DFT results

cubic NiIn$_2$ (space group Fm-3m, cubic)
functional: MACE-MPA-0 (machine-learned potential)
volume per atom: 20 Å³ per atom

Pb5S2Se3 (space group R-3m)
functional: DFT (PBEsol)
calculated direct band gap: 0.168 eV

orthorhombic Cd$_2$STe (space group Pmn2$_1$, orthorhombic), under 1.5 GPa
functional: Stillinger-Weber (force field)
remark: without LO-TO splitting
highest phonon wavenumber at q = 0 (without LO–TO splitting): 367 cm^-1

monoclinic CuF$_3$ (space group C2/m, monoclinic), (001) biaxial strain, ε = -0.8%
functional: PET-OMat-S+D3(BJ) (machine-learned potential)
frequency of the lowest Γ-point optical mode (negative values denote imaginary frequencies): 150.5 cm^-1

cubic MnFeCoSi (space group F-43m, cubic)
functional: DFT (PBEsol)
volume per atom: 11 Å³ per atom

rhombohedral Al$_2$PSb (space group R3m, rhombohedral), +0.75% [0001] uniaxial strain
functional: HSE06 hybrid DFT
frequency of the lowest Γ-point optical mode (negative values denote imaginary frequencies): 48.07 cm^-1

Cd3HgTe4 (space group P-43m)
functional: r2SCAN+D3(BJ)
calculated bandgap: 0.7 eV
experimental value: Cd0.75Hg0.25Te (alloy, F-43m): optical gap = 1.15 eV (film, electrodeposited as x = 0.72, annealed at 300 C with Hg loss, optical absorption)

MoAu3 (space group Pmmn)
functional: r2SCAN meta-GGA
DOS near E$_F$ (about ±0.2 eV): 0.741 states/eV per atom
spin polarisation in the vicinity of the Fermi level: 40.27 %
maximum site-projected spin moment: 2.292 μB

TiB3N4 (space group Pm)
functional: PET-OMAD-S (machine-learned potential)
remark: without LO-TO splitting
highest phonon wavenumber at q = 0 (without LO–TO splitting): 1224 cm^-1

monoclinic Mg$_2$CdZnTe$_4$ (space group Cm, monoclinic), +1.5% strain along the [010] axis, no transverse cell relaxation
functional: DFT (PBEsol)
calculated direct band gap: 1.364 eV

Pt2ZnAl (space group P4/mmm)
functional: r2SCAN meta-GGA
DOS near E$_F$ (about ±0.4 eV): 0.226 states/eV per atom

orthorhombic ScYPt$_2$ (space group Amm2, orthorhombic)
functional: HSE06 hybrid DFT
DOS near E$_F$ (about ±0.2 eV): 0.565 states/eV per atom
Fermi-surface average of v$_F$: 4.961 10⁵ m/s

orthorhombic Mg$_2$CdTe$_3$ (space group Cmc2$_1$, orthorhombic)
functional: DFT (PBEsol)
mean high-frequency relative permittivity: 6.362
zero-frequency electronic refractive index (directional average): 2.522

rhombohedral CaLuSe$_2$ (space group R-3m, rhombohedral)
functional: HSE06 hybrid DFT
remark: doubtful: it includes the strain energy of another functional's geometry
E$_{form}$: -2.0 eV/atom

CoNi3Cu8 (space group P-3m1)
functional: r2SCAN meta-GGA
crystal density: 9.232 g/cc
average nearest-neighbour interatomic distance: 2.493 Å
lattice parameter along the a axis: 4.993 Å
length of lattice vector c: 6.195 Å
average distance from Ni to its 12 nearest neighbors: 2.502 Å
average distance from Co to its 12 nearest neighbors: 2.506 Å

Cs2K2OI2 (space group I4/mmm)
functional: r2SCAN+D3(BJ)
calculated bandgap: 2.0 eV